Tl5FeCl8 (space group F-43m, cubic) | r²SCAN+U+rVV10 | net spin moment 0.00 μ_B/atom
Sc12Co6Rh (space group Im-3, cubic) | r2SCAN | net spin moment 0.03 μ_B/atom
Ta8O13(SO4)8 (space group R-3) | r2SCAN | net spin moment 0.03 μ_B/atom
AgCu2SiF8 (space group P-1, triclinic) | r2SCAN | net spin moment 0.08 μ_B/atom
Mn5Ti3O16 (space group Cm, monoclinic) | r²SCAN+U | net spin moment 0.12 μ_B/atom
CaGdNi2P2 (space group P63/mmc, hexagonal) | r2SCAN | net spin moment 1.17 μ_B/atom
Ni9Pd2Pt (space group P4/mmm, tetragonal) | r2SCAN | net spin moment 0.70 μ_B/atom
BaCrPdAs2 (space group I-4m2, tetragonal) | r2SCAN | net spin moment 0.00 μ_B/atom
ordered Ba0.5Sr0.5Cu2V2O8 (space group I-42d, tetragonal) | r2SCAN | net spin moment 0.00 μ_B/atom
Ta6Mo5Fe (space group Immm, orthorhombic) | r2SCAN | net spin moment 0.00 μ_B/atom
KCeZnTe3 (space group Cmcm, orthorhombic) | r²SCAN+rVV10 | net spin moment 0.00 μ_B/atom
NiRhBO5 (space group P-1, triclinic) | r²SCAN+U | net spin moment 0.13 μ_B/atom
ScFeSi2 (space group Cmce, orthorhombic) | r2SCAN | net spin moment 0.01 μ_B/atom
Li3FeO2F2 (space group P2/c, monoclinic) | r²SCAN+U | net spin moment 0.00 μ_B/atom
V4SiC2S (space group P-6m2, hexagonal) | r2SCAN | net spin moment 0.00 μ_B/atom
Tl4VSe4 (space group I-42m, tetragonal) | r²SCAN+rVV10 | net spin moment 0.11 μ_B/atom
Sc2Mn17 (space group P1, triclinic) | r2SCAN | net spin moment 0.00 μ_B/atom
CeSn2S4 (space group Cmcm, orthorhombic) | r2SCAN | net spin moment 0.00 μ_B/atom
FeNiSb6 (space group C2/m) | r2SCAN | net spin moment 0.00 μ_B/atom
Ag5Mn2Cl12 (space group C2/m, monoclinic) | r²SCAN+U | net spin moment 0.42 μ_B/atom
K2TlCeBr6 (space group P21/c) | r²SCAN+U | net spin moment 0.10 μ_B/atom
TlReF6 (space group C2/m, monoclinic) | r2SCAN | net spin moment 0.25 μ_B/atom
Tl3CrSn2Te6 (space group C2/m, monoclinic) | r²SCAN+rVV10 | net spin moment 0.00 μ_B/atom
Rb5Ce2F12 (space group C2/m, monoclinic) | r²SCAN+U | net spin moment 0.05 μ_B/atom
Rb2MoF7 (space group Pmn21, orthorhombic) | r²SCAN+U | net spin moment 0.10 μ_B/atom
CrFe2Rh3 (space group Cmmm, orthorhombic) | r2SCAN | net spin moment 1.51 μ_B/atom
Cs2NpO4(O2) (space group Immm, orthorhombic) | r2SCAN | net spin moment 0.00 μ_B/atom
Fe5Pt (space group P4/mmm) | r2SCAN | net spin moment 2.44 μ_B/atom
RbInCrBr6 (space group P312, trigonal) | r²SCAN+U+rVV10 | net spin moment 0.00 μ_B/atom
TiMnB3 (space group Cmcm) | r2SCAN | net spin moment 0.00 μ_B/atom
CsKNp2O7 (space group P4/mmm) | r2SCAN | net spin moment 0.00 μ_B/atom
Cs2RbMnO4 (space group Imm2, orthorhombic) | r²SCAN+U | net spin moment 0.25 μ_B/atom